Simulation summary

Compound; Space group; Case; Method; Remark; Result
La2RuNi3As4; C222; P substituting for As (site 2 of 3), 1 in 12; hybrid DFT (HSE06); -; DOS near EF (about ±0.4 eV) 0.380 states/eV per atom
tantalum sulfide (Ta₂S₃); P2₁/m; (110) face, 11.4 Å film; r²SCAN+SOC; -; conduction band minimum below the vacuum level 3.41 eV
hafnium nitride (Hf₂N); P3̄m1; (101̄0) face, 8.3 Å film; hybrid DFT (HSE06); -; calculated band-gap energy 0.00 eV
Ba3Au2In7; R-3m; Ga substituting for Au, 25% Ga; rVV10; -; DOS near EF (about ±0.4 eV) 0.483 states/eV per atom
Fe-Co-Ni compound Fe₂CoNi₃; Cmmm; (010) face, 10.4 Å film; DFT (r2SCAN); doubtful; spin polarization around the Fermi energy -55.86 %
BCV₃; Cmcm; -; MACE-MPA-0 (machine-learned potential); -; "polycrystalline shear modulus in the Voigt-Reuss-Hill approximation 108.9 GPa; VRH Young's modulus 285.5 GPa; highest Γ-point phonon frequency of the simulation cell 541.6 1/cm; alloy formation enthalpy from the Cmcm parent compounds V₃C₂ and V₃B₂ -125.5 meV per atom; Poisson's ratio νH in the Hill approximation 0.311; vL (polycrystal) 8.273 km s⁻¹"
Ti2Co7; -; (001) film, about 12 Å thick, with Cu for the outermost Co; DFT-PBEsol; -; "DOS near EF (about ±0.2 eV) 1.106 states/eV per atom; spin polarization around the Fermi energy -36.39 %; largest atomic spin magnetic moment 1.223 Bohr magnetons"
Se₄Te₂Zr₃; C2/m; 2D form, 1 layer; r²SCAN+D3(BJ); -; calculated Eg^dir 0.440 eV
lithium thallium titanium chloride (LiTl₂TiCl₆); P3̄m1; (101̄0) face, 17.8 Å film; DFT-PBEsol; -; calculated band-gap energy 0.00 eV
manganese antimonide (Mn₃Sb); -; (111) thin film, about 9 Å thick, with Ni for the outermost Mn; rMS-RPBEl; -; vacuum work function 4.32 eV
zirconium vanadium nitride (Zr₂VN₂); C2/m; (110) face, 8.2 Å film; DFT-PBEsol; -; surface energy per unit area 2.82 J/m²
AlAsGa₃N₃; Pm; In replacing Ga (In_Ga) (site 4 of 6), 1 in 12; hybrid DFT (HSE06); -; substitution energy E_sub 0.28 eV
Pd-Au-In compound PdAuIn₂; P3̄m1; -; DFT-PBEsol; -; formation energy -0.35 eV/atom
V-W compound VW₇; P4/mmm; neutral vacant W site (Va_W) (site 2 of 4), 32-atom cell; hybrid DFT (HSE06); -; DOS near EF (about ±0.4 eV) 0.391 states/eV per atom
Se₂Te₂TiZr; -; Br replacing Te (Br_Te) (site 4 of 4) in a sheet, 1 in 12; hybrid DFT (HSE06); doubtful; DOS near EF (about ±0.4 eV) 0.298 states/eV per atom
Y-Pt-Au-Al compound Y₂Pt₃AuAl₄; P4̄m2; -; v2-sregTM; -; DOS near EF (about ±0.4 eV) 0.589 states/eV per atom
lithium copper silver oxide (Li₁₀CuAgO₈); C2/m; -; GW (G0W0@r²SCAN); -; "strong-absorption edge at α = 10 × 10⁴ cm⁻¹ 3.957 eV; reflectivity at 589 nm 10.68 %; optical constant n at 589 nm 1.971; imaginary refractive index (589 nm) 0.000; optical constant n at 193 nm 1.762; imaginary refractive index (193 nm) 1.042"
Sr5Ca; Pmmn; (010) surface, 18.7 Å film; PET-OMat-S (machine-learned potential); -; surface energy per unit area 0.34 J/m²
As₂Ga₆P₃Sb; Cm; Ge replacing As (Ge_As) (site 2 of 2), 1 in 6; hybrid DFT (HSE06); -; "calculated width of the largest electronic gap close to EF 0.765 eV; calculated energy of the lowest unoccupied state relative to the highest occupied state 0.000 eV"
Sc-Zn-Al compound Sc₂ZnAl; P4/mmm; -; hybrid DFT (HSE06); -; DOS near EF (about ±0.4 eV) 0.421 states/eV per atom
OSrTeZn; Cmc2₁; (100) face, 8.5 Å film; DFT-PBEsol; -; calculated band-gap energy 2.24 eV
Th2NBiO; I-4m2; C substituting for N, 1 in 5; DFT (r2SCAN); -; "calculated width of the largest electronic gap close to EF 0.678 eV; calculated energy of the lowest unoccupied state relative to the highest occupied state 0.000 eV"
magnesium cadmium zinc telluride (MgCdZn₃Te₅); R3m; (112̄0) face, 8.8 Å film; hybrid DFT (HSE06); -; calculated Eg^dir 2.668 eV
V-Ir compound V₇Ir; I4/mmm; neutral vacant Ir site (Va_Ir), 32-atom cell; r²SCAN+rVV10+SOC; -; DOS near EF (about ±0.4 eV) 1.104 states/eV per atom